Computed values

At the r2SCAN meta-GGA level, a onefold-coordinated O dangling bond (one Si neighbour) near the interface of SiO2 on Si(001), model 3 (5.3 Å into the amorphous SiO2 from interface 1, total charge 0, reaction: O-H → bare O + H on a nearby anion) (remark: one path at one site in one model; only H's modes are counted; not checked against measurements) shows a zero-point energy correction to the forward activation energy, with hydrogen of -0.088 eV, a zero-point vibrational energy (ZPVE) correction to the forward barrier height, deuterium case of -0.062 eV, a zero-point shift of the backward barrier, protium of -0.092 eV, a zero-point vibrational energy correction to the reverse activation barrier, deuterium isotope of -0.065 eV, a ZPE(final state) − ZPE(initial state), H isotope of 0.004 eV and a ZPE correction to ΔE_rxn with D in place of H of 0.003 eV.